Simulation summary

Compound; Case; Functional; Remark; Free-surface segregation energy of an interstitial solute in bulk ruthenium (Ru), solute at its post-cleavage position without relocation (negative if favourable) [eV]
(21-31) twin in hcp Ru doped with O at the boundary; one solute atom per 0.93 nm²; r2SCAN; "not checked against measurements; the host has moments that may be an artifact"; -4.34